First-principles data

H interstitial in amorphous InGaZnO4 (cooling rate 3 K/ps), mean over sites by HSE06 (relaxed in HSE06) (remark: a learned potential made the glass; not checked against measurements; the RPA puts such levels lower in energy; some of its traps are shallow in r2SCAN, and may ionise in a larger cell) -> (−1/+1) defect level below the bottom of the conduction band -0.74 eV, Ec − E(+1/-1), both charge states taken after any downhill hop -0.73 eV